Calculated properties

## BN (F-43m), In migration by the vacancy mechanism, path: the lowest for long-range travel, on B's site, paired with a vacancy of B, charge -3
DFT (PBEsol) results
remark: not checked against measurements
migration barrier Em: 3.17 eV

## Os2Al3 (I4/mmm), Os on Al's site paired with one Al vacancy
DFT (r2SCAN) results
remark: this method missed its lab check on diffusion in compounds; its lowest form is Os vacancy plus 2 × Os on Al's site; uses lower magnetic states in which it wasn't relaxed
activation energy for migration within the ab plane: 1.63 eV
activation energy for diffusion in the basal plane (formation + migration), stoichiometric crystal at 300 °C: 4.91 eV
saddle-point energy relative to the unreconstructed defect, in the basal plane: 1.09 eV

## CuAl intermetallic (C2/m), Al_Cu-V_Cu pair, angle between the a and c axes of 125°
DFT (r2SCAN) results
remark: this method missed its lab check on diffusion in compounds; a lower path may exist; the path runs obliquely to this direction
activation energy for migration along [001]: 1.55 eV
c-axis diffusion activation energy Q, E_f + Em, stoichiometric composition at 300 °C: 2.33 eV
diffusion barrier along [001] with the lowest metastable state along the pathway as the energy zero: 1.47 eV

## Ru (P6_3/mmc), vacancy-mediated migration of Cu, replacing ruthenium, with a ruthenium-site vacancy as its partner
PBEsol on r2SCAN geometries results
remark: not checked against measurements
barrier to long-range 3D migration: 2.17 eV
highest saddle-point energy for solute jumps, relative to the most stable solute–vacancy pair: 1.33 eV
solute–vacancy binding energy (positive = attractive): 0.25 eV